Q: What does HSE06 on r²SCAN geometries give for an O atom (bonded to 1 In and 2 Ga; 3.32 Å from the defect) at an O vacancy (charge +2; the missing O was bonded to 2 In and 1 Zn; nearest metals In at 1.9 Å, In at 2.3 Å, Zn at 2.4 Å, Ga at 3.4 Å and Ga at 3.5 Å) in amorphous InGaZnO4 (remark: such values missed their lab check; a learned potential made the glass; includes a lasting rearrangement of the glass)?
A: The quadrupole coupling C_Q of ¹⁷O is 5.59 MHz.